Calculated properties

Crystal; System; Theory; Remark; Shortest bond length O-La [Å]; Longest bond length O-La [Å]; Bond length O-Hf (to the adsorbate) [Å]
hydroxylated hexagonal La2O3(0001), with 10.0 OH per nm²; "surface O atom (bonded to 3 La, and to Hf of the adsorbate; 0.9 Å below the adsorbate-free surface's top heavy atom) beside the adsorbed product of the step O-H* + HfCl4 → O-HfCl3* + HCl, coverage 0.83 per nm²"; r2SCAN+rVV10; "one of several forms of this termination; the surface is metastable, as it has a lower form; the product may have lower forms"; 2.49; 2.59; 1.95